Formula; Space group; System; Functional; Volume [Å³ per atom]
Ge11C; P3m1; -0.8% biaxial strain in the (0001) plane; PBEsol; 20.9
Tl2In2V2O7; P-3m1; -; PBE+U; 19.0
CsLaTi2S6; P-6m2; at a pressure of 1.5 GPa; PET-OMat-S (machine-learned potential); 21.8
B6N5Sb; Amm2; -; GFN1-xTB (tight binding); 10.4